First-principles data

We ran PBE on VZr2CN2 [P3m1] and found that its atomic volume is 11.2 Å3/atom. We ran PBE+D3(BJ) on CaSn2ZnO4 [P4mm] (at 2 GPa) and found that its atomic volume is 14.6 Å3/atom.